Computed values

r2SCAN predicts that V_O–F complex near the a-ZrO2/a-Al2O3 interface (a-Al2O3 side of interface 1, d = 0.1 Å) (remark: one site in one model; one charge is only metastable; the glass itself may hold the carrier; the defect moves or rebonds away from this site; includes a wider rearrangement of the stack; the same calculation in HSE06 missed its lab check) has an E(+2/+1) − EV, with EV of amorphous ZrO2 of -0.15 eV.